Computed values

wurtzite AlN with 4.17% Be and 4.17% Sn on the cation sublattice, unstressed single-domain crystal, disorder represented by a single Al44Be2Sn2N48 quasirandom cell by LDA (remark: not checked against measurements) → elastic constant C11 385 GPa, elastic constant C12 140 GPa, elastic constant C13 111 GPa, elastic constant C33 363 GPa, elastic constant C44 112 GPa
cation-codoped polar orthorhombic HfO2 containing Y (6.25% of cation sites) and Ta (6.25% of cation sites), (001) thin film under 0% epitaxial strain, equal biaxial, one Hf28Y2Ta2O64 SQS supercell, single-domain, Cartesian 1 along the longest lattice vector of the polar cell, 3 along +P with fluorite as the zero of polarization by r2SCAN+rVV10 (remark: not checked against measurements) → elastic constant C11 397 GPa, elastic constant C22 410 GPa, elastic constant C33 396 GPa, elastic constant C23 133 GPa, elastic constant C13 118 GPa, elastic constant C12 154 GPa
HfO2:Nd (Pca2₁, 6.25% cation-site substitution, 1.56% of O sites vacant for charge balance), (001) thin film under -2% epitaxial strain, equal biaxial, one Hf30Nd2O63 SQS supercell, single-domain, Cartesian 1 along the longest lattice vector of the polar cell, 3 along +P with fluorite as the zero of polarization by PBEsol (remark: not checked against measurements) → elastic constant C11 418 GPa, elastic constant C22 374 GPa, elastic constant C33 397 GPa, elastic constant C23 141 GPa, elastic constant C13 139 GPa, elastic constant C12 184 GPa
cation-codoped polar orthorhombic ZrO2 containing Sr (6.25% of cation sites) and Mo (6.25% of cation sites), zero stress, single Zr28Sr2Mo2O64 SQS, single domain, axis 1 ∥ long axis, axis 3 ∥ P (fluorite reference) by r2SCAN (remark: not checked against measurements; the polar phase is strongly distorted) → elastic constant C11 189 GPa, elastic constant C22 277 GPa, elastic constant C33 306 GPa, elastic constant C23 69 GPa, elastic constant C13 32 GPa, elastic constant C12 42 GPa
HfO2:Sr (Pca2₁, 3.12% cation-site substitution, 1.56% of O sites vacant for charge balance), (001) thin film under 0% epitaxial strain, equal biaxial, one Hf31SrO63 SQS supercell, single-domain, Cartesian 1 along the longest lattice vector of the polar cell, 3 along +P with fluorite as the zero of polarization by r2SCAN+rVV10 (remark: not checked against measurements) → elastic constant C11 390 GPa, elastic constant C22 390 GPa, elastic constant C33 387 GPa, elastic constant C23 126 GPa, elastic constant C13 116 GPa, elastic constant C12 150 GPa
polar orthorhombic (Pca21) Hf0.5Zr0.5O2 with Ce on 18.8% of the cation sites, stress-free, one quasi-random Hf13Zr13Ce6O64 cell, single domain, axis 1 the long one and 3 along the polarization as counted from fluorite by r2SCAN (remark: not checked against measurements) → elastic constant C11 328 GPa, elastic constant C22 386 GPa, elastic constant C33 380 GPa, elastic constant C23 139 GPa, elastic constant C13 112 GPa, elastic constant C12 138 GPa
Al-substituted polar orthorhombic ZrO2 with Al on 6.25% of cation sites, having compensating vacancies on 1.56% and uncompensated vacancies on 3.12% of its O sites, zero stress, single Zr30Al2O61 SQS, single domain, axis 1 ∥ long axis, axis 3 ∥ P (fluorite reference) by r2SCAN (remark: not checked against measurements) → elastic constant C11 327 GPa, elastic constant C22 368 GPa, elastic constant C33 366 GPa, elastic constant C23 128 GPa, elastic constant C13 105 GPa, elastic constant C12 132 GPa
wurtzite AlN containing 16.7 at.% lutetium relative to total cations, (0001)-oriented film at +3% biaxial strain, single Al40Lu8N48 special quasirandom structure, monodomain by r2SCAN+rVV10 (remark: not checked against measurements) → elastic constant C11 297 GPa, elastic constant C12 111 GPa, elastic constant C13 114 GPa, elastic constant C33 228 GPa, elastic constant C44 118 GPa
wurtzite ZnO with 8.33% Li and 8.33% Sc on the cation sublattice, unstressed single-domain crystal, disorder represented by a single Zn40Li4Sc4O48 quasirandom cell by LDA (remark: not checked against measurements) → elastic constant C11 198 GPa, elastic constant C12 124 GPa, elastic constant C13 104 GPa, elastic constant C33 167 GPa, elastic constant C44 37 GPa
wurtzite Al0.75Sc0.25N doped with Be on 12.5% of cation sites and charge-compensated by vacancies on 4.17% of the N sites, unstressed single-domain crystal, disorder represented by a single Al30Sc12Be6N46 quasirandom cell by r2SCAN+rVV10 (remark: not checked against measurements) → elastic constant C11 291 GPa, elastic constant C12 133 GPa, elastic constant C13 117 GPa, elastic constant C33 192 GPa, elastic constant C44 95 GPa
wurtzite GaN containing 16.7 at.% boron relative to total cations, unstressed single-domain crystal, disorder represented by a single Ga40B8N48 quasirandom cell by LDA (remark: not checked against measurements) → elastic constant C11 409 GPa, elastic constant C12 147 GPa, elastic constant C13 118 GPa, elastic constant C33 307 GPa, elastic constant C44 111 GPa
ZrO2:Lu (Pca2₁, 12.5% cation-site substitution, 3.12% of O sites vacant for charge balance), zero stress, single Zr28Lu4O62 SQS, single domain, axis 1 ∥ long axis, axis 3 ∥ P (fluorite reference) by LDA (remark: not checked against measurements; the polar phase is strongly distorted; the atoms moved further after the cell was relaxed, which leaves some stress) → elastic constant C11 302 GPa, elastic constant C22 402 GPa, elastic constant C33 370 GPa, elastic constant C23 143 GPa, elastic constant C13 90 GPa, elastic constant C12 156 GPa
Hf0.5Zr0.5O2:Y (Pca2₁, 6.25% cation-site substitution, 1.56% of O sites vacant for charge balance), (111) thin film under -2% epitaxial strain, equal biaxial, one Hf15Zr15Y2O63 SQS supercell, single-domain, Cartesian 1 along the longest lattice vector of the polar cell, 3 along +P with fluorite as the zero of polarization by LDA (remark: not checked against measurements) → elastic constant C11 427 GPa, elastic constant C22 405 GPa, elastic constant C33 386 GPa, elastic constant C23 144 GPa, elastic constant C13 158 GPa, elastic constant C12 194 GPa
polar orthorhombic ZrO2 (Pca2₁) with N on 3.12% of anion sites, charge-compensated by vacancies on 1.56% of O sites, monodomain (111) epilayer, biaxial strain ε_∥ = -2%, Zr32O61N2 cell, longest lattice axis as 1, direction of P from the fluorite parent as 3 by PBEsol (remark: not checked against measurements) → elastic constant C11 400 GPa, elastic constant C22 391 GPa, elastic constant C33 383 GPa, elastic constant C23 141 GPa, elastic constant C13 136 GPa, elastic constant C12 173 GPa
wurtzite GaN with 16.7% Zn and 16.7% Sn on the cation sublattice, unstressed single-domain crystal, disorder represented by a single Ga32Zn8Sn8N48 quasirandom cell by r2SCAN+rVV10 (remark: not checked against measurements) → elastic constant C11 315 GPa, elastic constant C12 129 GPa, elastic constant C13 97 GPa, elastic constant C33 342 GPa, elastic constant C44 81 GPa
polar orthorhombic (Pca21) Hf0.5Zr0.5O2 with Al on 3.12% of the cation sites, Sc on 3.12% of the cation sites and compensating vacancies on 1.56% of the O sites, stress-free, one quasi-random Hf15Zr15AlScO63 cell, single domain, axis 1 the long one and 3 along the polarization as counted from fluorite by r2SCAN (remark: not checked against measurements) → elastic constant C11 326 GPa, elastic constant C22 389 GPa, elastic constant C33 392 GPa, elastic constant C23 127 GPa, elastic constant C13 95 GPa, elastic constant C12 126 GPa
wurtzite Al0.75Sc0.25N containing 8.33 at.% gallium relative to total cations, (0001)-oriented film at +2% biaxial strain, single Al32Sc12Ga4N48 special quasirandom structure, monodomain by PBEsol (remark: not checked against measurements) → elastic constant C11 290 GPa, elastic constant C12 129 GPa, elastic constant C13 123 GPa, elastic constant C33 183 GPa, elastic constant C44 107 GPa
wurtzite AlN containing 33.3 at.% erbium relative to total cations, unstressed single-domain crystal, disorder represented by a single Al32Er16N48 quasirandom cell by r2SCAN (remark: not checked against measurements) → elastic constant C11 266 GPa, elastic constant C12 132 GPa, elastic constant C13 122 GPa, elastic constant C33 231 GPa, elastic constant C44 81 GPa
Ge-doped polar orthorhombic Hf0.25Zr0.75O2 (Pca2₁) with Ge on 3.12% of cation sites, zero stress, single Zr24Hf7GeO64 SQS, single domain, axis 1 ∥ long axis, axis 3 ∥ P (fluorite reference) by LDA (remark: not checked against measurements) → elastic constant C11 384 GPa, elastic constant C22 393 GPa, elastic constant C33 383 GPa, elastic constant C23 135 GPa, elastic constant C13 124 GPa, elastic constant C12 156 GPa
polar orthorhombic (Pca21) ZrO2 with Gd on 12.5% of the cation sites and compensating vacancies on 3.12% of the O sites, (111) film at +2% biaxial strain, one quasi-random Zr28Gd4O62 cell, single domain, axis 1 the long one and 3 along the polarization as counted from fluorite by PBEsol (remark: not checked against measurements; the polar phase is strongly distorted; a more distorted form of the stress-free polar phase is lower) → elastic constant C11 261 GPa, elastic constant C22 326 GPa, elastic constant C33 341 GPa, elastic constant C23 112 GPa, elastic constant C13 82 GPa, elastic constant C12 98 GPa
wurtzite Al0.75Sc0.25N containing 12.5 at.% boron relative to total cations, unstressed single-domain crystal, disorder represented by a single Al30Sc12B6N48 quasirandom cell by LDA (remark: not checked against measurements) → elastic constant C11 298 GPa, elastic constant C12 149 GPa, elastic constant C13 130 GPa, elastic constant C33 208 GPa, elastic constant C44 104 GPa
Pca2_1 ZrO2:Ce (12.5% of cation sites) with the dopants placed in successive adjacent cation planes perpendicular to the polar phase's c axis, at zero stress, Zr28Ce4O64 supercell without domain walls, tensor axes: 1 long axis, 3 along P (P = 0 in fluorite) by HSE06 (remark: not checked against measurements) → elastic constant C11 320 GPa, elastic constant C22 397 GPa, elastic constant C33 393 GPa, elastic constant C23 137 GPa, elastic constant C13 100 GPa, elastic constant C12 131 GPa
Pca2₁ ZrO2 with 3.12% Gd on cation sites and 1.56% F on anion sites, zero stress, single Zr31GdO63F SQS, single domain, axis 1 ∥ long axis, axis 3 ∥ P (fluorite reference) by r2SCAN (remark: not checked against measurements) → elastic constant C11 346 GPa, elastic constant C22 381 GPa, elastic constant C33 373 GPa, elastic constant C23 126 GPa, elastic constant C13 102 GPa, elastic constant C12 134 GPa
wurtzite GaN with 4.17% Zn and 2.08% Nb on the cation sublattice, unstressed single-domain crystal, disorder represented by a single Ga45Zn2NbN48 quasirandom cell by r2SCAN (remark: not checked against measurements) → elastic constant C11 349 GPa, elastic constant C12 132 GPa, elastic constant C13 97 GPa, elastic constant C33 380 GPa, elastic constant C44 93 GPa
ZrO2:Ni (Pca2₁, 3.12% cation-site substitution, 1.56% of O sites vacant for charge balance), zero stress, single Zr31NiO63 SQS, single domain, axis 1 ∥ long axis, axis 3 ∥ P (fluorite reference) by r2SCAN (remark: not checked against measurements) → elastic constant C11 334 GPa, elastic constant C22 371 GPa, elastic constant C33 373 GPa, elastic constant C23 125 GPa, elastic constant C13 101 GPa, elastic constant C12 129 GPa
polar orthorhombic (Pca21) HfO2 with Ca on 3.12% of the cation sites and compensating vacancies on 1.56% of the O sites, (111) film at -3% biaxial strain, one quasi-random Hf31CaO63 cell, single domain, axis 1 the long one and 3 along the polarization as counted from fluorite by r2SCAN (remark: not checked against measurements) → elastic constant C11 439 GPa, elastic constant C22 421 GPa, elastic constant C33 407 GPa, elastic constant C23 143 GPa, elastic constant C13 145 GPa, elastic constant C12 183 GPa
wurtzite AlN with 8.33% Zn and 8.33% Ge on the cation sublattice, unstressed single-domain crystal, disorder represented by a single Al40Zn4Ge4N48 quasirandom cell by HSE06 (remark: not checked against measurements) → elastic constant C11 389 GPa, elastic constant C12 137 GPa, elastic constant C13 106 GPa, elastic constant C33 373 GPa, elastic constant C44 114 GPa
ZrO2:Sr (Pca2₁, 3.12% cation-site substitution, 1.56% of O sites vacant for charge balance), (001) thin film under +3% epitaxial strain, equal biaxial, one Zr31SrO63 SQS supercell, single-domain, Cartesian 1 along the longest lattice vector of the polar cell, 3 along +P with fluorite as the zero of polarization by PBEsol (remark: not checked against measurements) → elastic constant C11 142 GPa, elastic constant C22 301 GPa, elastic constant C33 301 GPa, elastic constant C23 90 GPa, elastic constant C13 43 GPa, elastic constant C12 21 GPa
polar orthorhombic (Pca21) HfO2 with Y on 6.25% of the cation sites, compensating vacancies on 1.56% of the O sites and uncompensated vacancies on 3.12% of the O sites, stress-free, one quasi-random Hf30Y2O61 cell, single domain, axis 1 the long one and 3 along the polarization as counted from fluorite by r2SCAN (remark: not checked against measurements; an electronic state is unsure) → elastic constant C11 360 GPa, elastic constant C22 380 GPa, elastic constant C33 368 GPa, elastic constant C23 125 GPa, elastic constant C13 110 GPa, elastic constant C12 144 GPa
wurtzite AlN containing 16.7 at.% lanthanum relative to total cations, unstressed single-domain crystal, disorder represented by a single Al40La8N48 quasirandom cell by r2SCAN+rVV10 (remark: not checked against measurements) → elastic constant C11 287 GPa, elastic constant C12 133 GPa, elastic constant C13 105 GPa, elastic constant C33 310 GPa, elastic constant C44 80 GPa
Al0.75Sc0.25N (wurtzite), O content 6.25% of anion sites, compensating cation vacancies 2.08% of cation sites, (0001)-oriented film at +1% biaxial strain, single Al35Sc12N45O3 special quasirandom structure, monodomain by r2SCAN (remark: not checked against measurements) → elastic constant C11 305 GPa, elastic constant C12 132 GPa, elastic constant C13 116 GPa, elastic constant C33 230 GPa, elastic constant C44 106 GPa
wurtzite AlN with germanium substituted on 18.8% of cation sites and a compensating cation-vacancy concentration of 6.25% of cation sites, unstressed single-domain crystal, disorder represented by a single Al36Ge9N48 quasirandom cell by r2SCAN (remark: not checked against measurements) → elastic constant C11 356 GPa, elastic constant C12 119 GPa, elastic constant C13 93 GPa, elastic constant C33 340 GPa, elastic constant C44 107 GPa